{"compound": "intermediate formed during Mo–O scission of MoO2(OH)-OMoO2OH (MoO3 model cluster) by HF2⁻ in water", "system": "no further explicit waters, etchant at 1 mol/L, a path on which the metal first binds the new group; at this point: with the bond whole and a new group other than water on the metal", "method": "ωB97M-V/SMD//B3LYP-D4", "Mo-O Wiberg bond order (bond to the leaving group)": 0.83, "intrinsic atomic orbital charge on the central Mo [e]": 1.97, "intrinsic atomic orbital charge on the leaving O [e]": -0.82, "Mo-F Wiberg bond order (new bond)": 0.60}